Y4C5 (space group Pbam), dilute N solute; r²SCAN; solution energy of N on the C site -3.14 eV; C-site substitutional solution enthalpy of N at solute saturation 0.44 eV; volume change per N atom substituting for C -5.0 Å3
HfAl4C4 (space group P-3m1), dilute N solute; r²SCAN; solution energy of N on the C site -3.43 eV; C-site substitutional solution enthalpy of N at solute saturation -0.55 eV; volume change per N atom substituting for C -3.7 Å3